Simulation summary

AgYCa2Se4 (space group P2/m, no. 10) by HSE06 => average volume per atom 25 A^3/atom
OsYH6 (space group R-3m, no. 166) by r2SCAN => average volume per atom 9 A^3/atom
GaInPSb (space group Pmm2, no. 25), +3% biaxial strain in the (100) plane by MS0 => average volume per atom 28 A^3/atom
wurtzite SiGe (space group P63mc), +1.2% biaxial strain in the (0001) plane by r2SCAN => average volume per atom 22 A^3/atom
Y6C3Se2S (space group C2/m, no. 12), at 3 GPa by r²SCAN+SOC => average volume per atom 19 A^3/atom
Zr2BC (space group Amm2, no. 38) by r²SCAN+SOC => average volume per atom 13 A^3/atom
Mo2V3 (space group R-3m, no. 166), at 3 GPa by PBEsol => average volume per atom 14 A^3/atom
Mg2SrH6 (space group P-31m, no. 162), -1.5% biaxial strain in the (11-20) plane by LDA => average volume per atom 12 A^3/atom